compound  system  expt.  theory  remark  RI  optical anisotropy Δn
CsCl-type thallium monochloride  r2SCAN+rVV10 optimized structure  refractive index = 2.193 (single crystal)  GGA-PBEsol  on the structure from r²SCAN+rVV10, of the electrons alone, at long wavelengths  2.39  0.000